Simulation summary

Within PET-OMat-S (machine-learned potential), SrMg2InGe (space group I4mm) is found to have a bulk modulus K of 38 GPa. the LiAuS2(1 0 0) surface (space group C2/m) (16.8 Å thick) was studied in DFT-PBEsol, where its γ_surf equals 0.24 J m-2. the Rb2PdSSe(1 0 0) surface (space group Imm2) (3.7 Å thick) was studied in DFT-PBEsol, where its γ_surf equals 0.59 J m-2. Ge3Se2O4 (space group P1) was studied in SevenNet-0 (machine-learned potential) (remark: doubtful: the cell and its end members may not have kept one structure), where its ΔE_mix vs. P3121 GeO2 and P3121 GeSe2 equals 104.7 meV atom⁻¹. Neutral tellurium on the bismuth site in BiTeS2O (space group P4/nmm) (40 atoms per supercell) was studied in DFT-PBEsol, where its mean density of states in a window of roughly ±0.4 eV centred on E_F equals 0.180 states/eV per atom. A neutral missing zinc atom in ZrRhZnIn (space group F-43m) (32 atoms per supercell, pure elements as reference) was studied in SevenNet-0 (machine-learned potential), where its defect formation enthalpy ΔH_f equals 0.12 eV. the ordered CdS0.2Se0.8(1 0 0) surface (space group I-4) (9.5 Å thick) was studied in DFT-r2SCAN, where its γ_surf equals 0.66 J m-2. Within DFT-r2SCAN, BaAlGaB2O7 (space group R3) is found to have a calculated energy band gap of 4.94 eV.